Computed values

compound	case	theory	remark	result
an O vacancy near the interface of amorphous HfO2 on amorphous InGaZn4O7	0.6 Å into the amorphous InGaZn4O7 from interface 1, at a site bonded to 1 Ga + 1 Hf + 1 Zn	TASK	one site in one model; one charge is only metastable; the glass itself may hold the carrier; a nearby site is lower; a lower state of another sort isn't counted; includes a wider rearrangement of the stack; not converged with the cell's size; a lower structure may be missing; the same calculation in HSE06 missed its lab check	defect level (+2/+1) above EV of a-InGaZn4O7 2.42 eV
an O vacancy with added N near the interface of amorphous Al2O3 on amorphous InGaZn4O7	2.2 Å into the amorphous InGaZn4O7 from interface 1	TASK	one site in one model; a metastable level in HSE06; the glass itself may hold the carrier; the same calculation in HSE06 missed its lab check	defect level (+1/0) above EV of a-InGaZn4O7 0.13 eV